First-principles data

| compound | space group | theory | result |
|---|---|---|---|
| KMgTiCl6 | C2/c | r2SCAN+U+rVV10 | volume magnetization μ0M 0.049 T |
| La4CoTe | C2/c | r²SCAN | distance between the nearest lanthanum and cobalt atoms 2.54 Å; distance between the nearest lanthanum and tellurium atoms 3.32 Å |
| CsGa(SeO4)2 | C2/m | r²SCAN | formation energy -1.24 eV/atom |
| ScNbAs | P4/nmm | r²SCAN | formation energy -0.97 eV/atom |
| V3AuN | Imma | r²SCAN | density of states at the Fermi energy 0.54 per eV per atom |
| Y5ZnIn4 | P4/mmm | r²SCAN | elastic constant C11 82.7 GPa; elastic constant C12 51.9 GPa; elastic constant C13 54.8 GPa; elastic constant C33 79.5 GPa; elastic constant C44 51.6 GPa; elastic constant C66 51.3 GPa |
| Rh5Ge2As | Pbam | r²SCAN | interband contribution to ε2 at 0.5 eV 67; interband contribution to ε2 at 0.75 eV 56; interband contribution to ε2 at 1 eV 34; interband contribution to ε2 at 1.25 eV 31; interband contribution to ε2 at 1.5 eV 28; interband contribution to ε2 at 2 eV 21 |
| Sr2PtAu3Sn4 | P-4m2 | r²SCAN | Pt 5d electron count per atom (filled states) 9.2; DOS-weighted average of E − EF over occupied Pt 5d states -3.11 eV; Au 5d electron count per atom (filled states) 9.7; DOS-weighted average of E − EF over occupied Au 5d states -5.12 eV; Sn 5s electron count per atom (filled states) 1.6; DOS-weighted average of E − EF over occupied Sn 5s states -7.51 eV |